GGA-PBEsol predicts that the band of the O-H stretch of OH bonded to Hf and Si (one mode per cell) at the reacting site after the step Hf-O-H* + ZnEt2 → Hf-O-ZnEt* + C2H6 (earlier: HfCl4 binds at O-H and loses Cl as HCl, then H2O replaces the grafted group's Cl with OH, releasing HCl (three times)) on hydroxylated α-cristobalite SiO2(101) (single silanols, 4.9 OH/nm²) (supercell cross-section 1.6 nm²) (remark: another conformer than in r2SCAN+rVV10; the product may have lower forms) has a mean internuclear distance r of the bonds taking part in the stretch of 0.985 Å.